Calculated properties

DD-PBE0 on HSE06 geometries run on monoclinic O₂Zr, Mg_Zr–N_O center, charge 0, spin 1/2, on the O site with 3 Zr at a mean 2.09 Å, about C1 symmetry, nucleus: Zr with 6 O at 2.11 to 2.22 Å and 1 N at 2.24 Å, 2.24 Å from the atom with the most spin (remark: the isotropic part is numerically unsure by about 3 MHz; the isotropic part lacks core polarization) finished: isotropic component of the ⁹¹Zr hyperfine tensor = 14.4 MHz
r2SCAN on HSE06 geometries run on HfO₄Zr (Pc), Y_Hf–Hᵢ center, polar orthorhombic phase, Hf and Zr in alternate (001) planes, charge +1, spin 1/2, about C1 symmetry, nucleus: Zr with 7 O at 2.09 to 2.27 Å, 2.11 Å from the atom with the most spin (remark: the isotropic part is numerically unsure by about 3 MHz; the isotropic part lacks core polarization; in a test radical the isotropic part was over 25% off the all-electron value) finished: isotropic component of the ⁹¹Zr hyperfine tensor = 9.76 MHz
PBEsol on HSE06 geometries run on zircon (O₄SiZr), N_O–P_Si center, charge +1, spin 1/2, about Cs symmetry, nucleus: Zr with 7 O at 2.09 to 2.30 Å and 1 N at 2.26 Å, 2.26 Å from the atom with the most spin (remark: the isotropic part is numerically unsure by about 3 MHz; the isotropic part lacks core polarization) finished: isotropic component of the ⁹¹Zr hyperfine tensor = 9.74 MHz
DD-PBE0 on HSE06 geometries run on ferroelectric orthorhombic HfO₂, Zr_Hf–Zr_Hf center, charge -1, spin 1/2, about C1 symmetry, nucleus: Zr with 7 O at 2.08 to 2.40 Å, part of the defect, 3.23 Å from the atom with the most spin (remark: hardly checked against measurements for such a metal; much of the isotropic part may be the PAW potential's error; the isotropic part is numerically unsure by about 3 MHz; the electron may be partly the host's own; the orbital term is left out, and may be large; the isotropic part lacks core polarization) finished: isotropic component of the ⁹¹Zr hyperfine tensor = 54.3 MHz
r2SCAN on HSE06 geometries run on wurtzite AlN (P6₃mc), Si_Al–Zr_Al center, charge 0, spin 1, about C1 symmetry, nucleus: Zr with 5 N at 2.12 to 2.67 Å, part of the defect and with the most spin (remark: hardly checked against measurements for such a metal; much of the isotropic part may be the PAW potential's error; the isotropic part is numerically unsure by about 3 MHz; the orbital term is left out, and may be large; the isotropic part lacks core polarization; in a test radical the isotropic part was over 25% off the all-electron value) finished: isotropic component of the ⁹¹Zr hyperfine tensor = 49.3 MHz